First-principles data

NaLiWO4 (space group I-4) (at the lattice parameters of NaLiCrO4) was studied in LAK, where its theoretical min. direct gap equals 5.850 eV.
AgGaSe2O8 (space group C2/m) (uniaxially strained by +2.4% along [001]) was studied in HSE, where its theoretical min. direct gap equals 3.449 eV, its energy relative to the unstrained structure equals 0.249 meV/atom and its axial stress under uniaxial loading (tensile positive) equals 0.519 GPa.
SO2 (space group P21) (pressurized to 1 GPa) was studied in HSE06+D3, where its theoretical min. direct gap equals 4.731 eV.
Mg2CdS2Te (space group Cmc21) (+4.5% (001) biaxial strain, out-of-plane dimension fixed) was studied in GGA-PBEsol, where its theoretical min. direct gap equals 1.799 eV.